{"compound": "AlRhNpO₆", "space_group": "P4₂nm", "method": "r2SCAN", "m_e* (DOS) [m_0]": 4.1, "N_C (300 K) [per cm³]": 2.1e+20, "separation between the lowest conduction band and the next one of the same spin [eV]": 0.02, "hole effective mass [m_0]": 3.6, "effective hole mass for density of states calculations [m_0]": 4.4, "valence-band effective DOS at 300 K [per cm³]": 2.3e+20}
{"compound": "Mn2FeTi3(PO4)6", "space_group": "R3", "method": "r²SCAN+U", "m_e* (DOS) [m_0]": 15, "N_C (300 K) [per cm³]": 1.4e+21, "separation between the lowest conduction band and the next one of the same spin [eV]": 0.09, "separation between the spin-up and spin-down conduction band minima [eV]": 0.01, "effective hole mass for density of states calculations [m_0]": 18, "valence-band effective DOS at 300 K [per cm³]": 1.8e+21}
{"compound": "CsNaTiSe₃", "space_group": "Cmcm", "method": "r²SCAN+rVV10", "m_e* (DOS) [m_0]": 1.4, "N_C (300 K) [per cm³]": 4.2e+19, "energy difference between the first and second conduction bands [eV]": 0.57, "hole effective mass [m_0]": 0.96, "effective hole mass for density of states calculations [m_0]": 2.5, "valence-band effective DOS at 300 K [per cm³]": 9.9e+19}
{"compound": "CsMgPuTe₃", "space_group": "Cmcm", "method": "r²SCAN+rVV10", "m_e* (DOS) [m_0]": 4.7, "N_C (300 K) [per cm³]": 2.5e+20, "separation between the lowest conduction band and the next one of the same spin [eV]": 0.02, "separation between the spin-up and spin-down conduction band minima [eV]": 1.49, "hole effective mass [m_0]": 0.71, "effective hole mass for density of states calculations [m_0]": 0.77}
{"compound": "Sr₅B₄TeO₁₄", "space_group": "P4/mnc", "method": "r2SCAN", "m_e* (DOS) [m_0]": 0.91, "N_C (300 K) [per cm³]": 2.2e+19, "energy difference between the first and second conduction bands [eV]": 0.33, "hole effective mass [m_0]": 3.1, "effective hole mass for density of states calculations [m_0]": 5.9, "valence-band effective DOS at 300 K [per cm³]": 3.6e+20}
{"compound": "Ca₃GaN₃", "space_group": "Cmce", "method": "r2SCAN", "m_e* (DOS) [m_0]": 1.4, "N_C (300 K) [per cm³]": 4.2e+19, "energy difference between the first and second conduction bands [eV]": 0.29, "hole effective mass [m_0]": 2.2, "effective hole mass for density of states calculations [m_0]": 2.9, "valence-band effective DOS at 300 K [per cm³]": 1.3e+20}
{"compound": "NbBr₃Cl", "space_group": "C2/m", "method": "r²SCAN+rVV10", "m_e* (DOS) [m_0]": 2.7, "N_C (300 K) [per cm³]": 1.1e+20, "energy difference between the first and second conduction bands [eV]": 0.42, "hole effective mass [m_0]": 14, "effective hole mass for density of states calculations [m_0]": 19, "valence-band effective DOS at 300 K [per cm³]": 2.1e+21}
{"compound": "MnBr2F8", "space_group": "P-1", "method": "r²SCAN+rVV10", "m_e* (DOS) [m_0]": 9.6, "N_C (300 K) [per cm³]": 7.4e+20, "separation between the lowest conduction band and the next one of the same spin [eV]": 1.28, "separation between the spin-up and spin-down conduction band minima [eV]": 0.81, "hole effective mass [m_0]": 8.1, "effective hole mass for density of states calculations [m_0]": 8.2}